First-principles data

[r2SCAN+rVV10] CaLa2Bi9 (space group P4/mmm, #123): bulk modulus = 56 GPa
[r2SCAN+rVV10] (NH4)3P3O6N3H3·H2O (space group P21): mean Bader basin volume (P) = 3.2 Å³, mean Bader basin volume (O) = 18.0 Å³, mean Bader basin volume (N) = 16.6 Å³, mean Bader basin volume (H) = 2.4 Å³
[r2SCAN+U] NaFe3(SO4)2(OH)6 (space group C2, #5): electrons per atom (filled shells, O 2p) = 5.0, band centre from the valence band top (filled shells, O 2p) = -3.37 eV
[r2SCAN+rVV10] C14H8Br2N2O2Re (space group P-1, #2): field gradient Vzz (Re) = 45.9 ×10²¹ V/m², field gradient's asymmetry (Re) = 0.87, quadrupole coupling size (Re) = 2151 MHz, highest NQR line (Re) = 582 MHz
[r2SCAN+rVV10] In3Se (space group Cmmm, #65): mean Bader basin volume (In) = 25.8 Å³, mean Bader basin volume (Se) = 28.7 Å³
[r2SCAN shifted to the HSE06 gap] GaCmTeO6 (space group P-31c, #163): refractive index at long wavelengths = 1.90, electronic permittivity = 3.62, refractive index at 589 nm = 1.93, birefringence at long wavelengths = 0.015, birefringence at 589 nm = 0.015, Abbe number = 46
[DFT (r2SCAN)] V4Ga2N (space group I41/amd, #141): volume = 12.7 Å³/atom
[r2SCAN+rVV10] Ba3P2Se8 (space group P-3m1, #164): hole mass (in the ab plane) = 0.40 m_e
[r2SCAN+rVV10] TaWSe4 (space group P-6m2, #187): shear modulus = 28.6 GPa, Young's modulus = 71.7 GPa, Poisson ratio = 0.26, density = 8.76 g/cm³, hydrostatic bulk modulus = 35.2 GPa, universal anisotropy index = 6.5; vs experimental value: W0.50Ta0.50Se2 (alloy, CdCl2 type, R-3m): density 8.999 g/cm³ (powder, X-ray density)
[r2SCAN+rVV10] Ca4Y3ScTe8 (space group R-3m, #166): energy of formation = -1.68 eV/atom
[r2SCAN+rVV10] C14H10Ag2N2O9 (space group C2/c, #15): calculated band gap = 2.17 eV
[DFT (r2SCAN)] AgRu(SO4)2 (space group C2/m), 99Ru Mössbauer spectrum: isomer shift against Ru metal (Ru) = -0.73 mm/s, quadrupole coupling (Ru) = -1.20 mm/s, field gradient Vzz (Ru) = -15.5 ×10²¹ V/m², field gradient's asymmetry (Ru) = 0.89